Crystal & Space group & Case & Theory & Remark & Result \\
\hline
trigonal TiSnS3Se & P3m1 & Bi(Sn) defect, 1 out of 4 & PBE+D3(BJ) & doubtful: the moment doesn't fit the electron count, so bands are partly filled on this k-mesh & net spin magnetic moment per cell 0.555 μB; maximum site-projected spin moment 0.058 μB \\
trigonal WVS2Se2 & P3m1 & neutral O(i) defect, simulation box of 24 atoms & DFT (PBE) & - & net spin magnetic moment per cell 0.624 μB; maximum site-projected spin moment 0.301 μB \\
trigonal GaBP2 & P3m1 & Se(P) defect (next to 3 B and 1 Ga), doped at 1 in 18, biaxially strained by +0.5% in the (0001) plane & DFT (PBEsol) & doubtful & net spin magnetic moment per cell 0.329 μB; maximum site-projected spin moment 0.024 μB \\
monoclinic Al3PAsSb & Cm & neutral V(Sb) defect, simulation box of 36 atoms & hybrid DFT (HSE06) & - & net spin magnetic moment per cell 0.999 μB; maximum site-projected spin moment 0.121 μB \\
hexagonal Ga2ScN3 & P63mc & C(N) defect (next to 3 Ga and 1 Sc), 1 out of 24 & vdW-DF-cx & - & net spin magnetic moment per cell 1 μB; maximum site-projected spin moment 0.334 μB \\
monoclinic ordered Ge0.5Si0.5O2 & P21/c & neutral V(Ge) defect, simulation box of 36 atoms & DFT (PBEsol) & doubtful: the moment doesn't fit the electron count, so bands are partly filled on this k-mesh & net spin magnetic moment per cell 3.218 μB; maximum site-projected spin moment 0.370 μB \\
monoclinic AlB3N4 & Pm & neutral V(B) defect (site 1 of 3), simulation box of 32 atoms & vdW-DF-C09 & doubtful: the moment doesn't fit the electron count, so bands are partly filled on this k-mesh & net spin magnetic moment per cell 2.874 μB; maximum site-projected spin moment 0.511 μB \\
rhombohedral KPd2O3 & R-3m & neutral V(K) defect, simulation box of 24 atoms & DFT (PBEsol) & doubtful: the moment doesn't fit the electron count, so bands are partly filled on this k-mesh & net spin magnetic moment per cell 0.500 μB; maximum site-projected spin moment 0.058 μB \\
NiO & R-3m & neutral Ni vacancy, 28-atom cell & DFT (PBEsol) & - & net spin magnetic moment per cell 0.000 μB; maximum site-projected spin moment 1.265 μB \\
monoclinic ordered CdS0.2Te0.8 & Cm & As(Te) defect (site 2 of 4), 1 out of 12 & WC & doubtful & net spin magnetic moment per cell 0.012 μB; maximum site-projected spin moment 0.002 μB \\
In5GaN6 & P3m1 & neutral N vacancy (site 2 of 6), 36-atom cell & DFT (PBE) & doubtful & net spin magnetic moment per cell 0.118 μB; maximum site-projected spin moment 0.010 μB \\
monoclinic SrAg4PbO4 & C2 & N(O) defect (3-fold site), 1 out of 12 & r2SCAN+rVV10 & - & net spin magnetic moment per cell 1 μB; maximum site-projected spin moment 0.536 μB \\
HfO2 & P42/nmc & neutral Hf vacancy, 24-atom cell & DFT (LDA) & - & net spin magnetic moment per cell 4 μB; maximum site-projected spin moment 0.582 μB \\
orthorhombic sodium antimonide & Cmcm & neutral V(Sb) defect, biaxially strained by -1.2% in the (11-20) plane, cell of 32 atoms & PBE0 & doubtful & net spin magnetic moment per cell 1 μB \\
SnSiGe2 & P3m1 & neutral Sn vacancy (site 3 of 3), 36-atom cell & DFT (PBE) & doubtful & net spin magnetic moment per cell 0.410 μB; maximum site-projected spin moment 0.037 μB \\
tetragonal ordered Ge0.5Si2.5N4 & I-4 & Bi(Si) defect (site 2 of 2), 1 out of 20 & DFT (PBEsol) & - & net spin magnetic moment per cell 1 μB; maximum site-projected spin moment 0.128 μB \\
tetragonal V2AlO4 & I41/amd & neutral Al(V) defect, simulation box of 28 atoms & hybrid DFT (HSE06) & - & net spin magnetic moment per cell 2 μB; maximum site-projected spin moment 2.161 μB \\
tetragonal Sr2TiSnO6 & I4/m & Bi(Ti) defect, 1 out of 4 & DFT (PBE) & - & net spin magnetic moment per cell 1 μB; maximum site-projected spin moment 0.183 μB \\
orthorhombic SrHfSb2Te2 & Pmm2 & neutral Hf(i) defect, -0.75% biaxial epitaxial strain on (100) (ordered-phase indexing), 24-atom simulation cell & DFT (PBEsol) & doubtful & net spin magnetic moment per cell 0.432 μB; maximum site-projected spin moment 0.053 μB \\
cubic cadmium selenide & F-43m & Cu(Cd) defect, 1 out of 16 & hybrid DFT (HSE06) & doubtful & net spin magnetic moment per cell 1 μB \\
orthorhombic disilicon dinitride oxide & Cmc21 & B(Si) defect, 1 out of 12 & DFT (PBEsol) & doubtful & net spin magnetic moment per cell 0.999 μB \\
trigonal SnPtS2Se2 & P3m1 & Cl(S) defect (site 2 of 2), 1 out of 8 & HSEsol & doubtful & net spin magnetic moment per cell 0.500 μB; maximum site-projected spin moment 0.050 μB \\
triclinic ordered Ga0.75Al0.25As0.5P0.5 & P1 & Pb(Ga) defect (site 3 of 3), 1 out of 12 & r2SCAN+rVV10 & - & net spin magnetic moment per cell 0.996 μB; maximum site-projected spin moment 0.113 μB \\
monoclinic ordered MgGa1.5Al0.5O4 & Cm & neutral Mg(Ga) defect (4-fold site), simulation box of 28 atoms & DFT (PBE) & doubtful & net spin magnetic moment per cell 0.999 μB \\